According to r2SCAN meta-GGA, Rh5Cd (space group P4/mmm, no. 123) (-1.2% uniaxial strain parallel to [110]) has an electronic density of states near the Fermi level (within about 0.2 eV) of 1.250 states/eV per atom, a strain energy of 1.641 meV per atom and a uniaxial stress (+ tensile, − compressive) of -2.977 GPa.

According to r²SCAN-L, ScNbMoGa (space group P4mm, no. 99) ((110)-plane biaxial strain: +1%) has an electronic density of states near the Fermi level (within about 0.2 eV) of 0.711 states/eV per atom, an avg. Fermi velocity vF of 3.142 10⁵ m/s, a strain energy of 2.200 meV per atom and a mean biaxial stress (tension positive) of 1.822 GPa.

At the WC level, ZrZnSi (space group P-6m2, no. 187) shows an electronic density of states near the Fermi level (within about 0.2 eV) of 0.151 states/eV per atom and an avg. Fermi velocity vF of 4.425 10⁵ m/s.

At the DFT-LDA level, GaGe5 (space group P-6m2, no. 187) shows an electronic density of states near the Fermi level (within about 0.2 eV) of 0.451 states/eV per atom.

According to SOGGA, Au2Cu3In (space group P-6m2, no. 187) has an electronic density of states near the Fermi level (within about 0.2 eV) of 0.287 states/eV per atom.

According to r2SCAN meta-GGA, HfAg2In (space group Fm-3m) has an electronic density of states near the Fermi level (within about 0.2 eV) of 0.335 states/eV per atom, an avg. Fermi velocity vF of 7.456 10⁵ m/s, a Drude plasma energy ħω_p averaged over directions of 5.219 eV and a directionally averaged resistivity–mean free path product of 13.97 10⁻¹⁶ Ω m².

According to DFT-LDA, CaAgGa3 (space group I-4m2, no. 119) has an electronic density of states near the Fermi level (within about 0.2 eV) of 0.349 states/eV per atom.

At the DFT (PBEsol) level, D019 WCo3 (space group P63/mmc, no. 194) (+3% (10-10) biaxial strain, out-of-plane dimension fixed) shows an electronic density of states near the Fermi level (within about 0.2 eV) of 0.737 states/eV per atom, a spin polarisation of the electronic states near the Fermi level of -9.13 %, a largest atomic spin magnetic moment of 0.399 μB, a strain energy of 41.61 meV per atom and a mean biaxial stress (tension positive) of 18.71 GPa.